TiVC2 in P6_3/mmc, #194, no spin
functional: r2SCAN meta-GGA
density: 5.38 g cm⁻³
atomization energy per atom: 6.85 eV per atom
DOS at the Fermi level: 0.67 per eV per atom

W5Ge3 in I4/mcm, #140
functional: r2SCAN meta-GGA
cell volume per atom: 15 Å³ per atom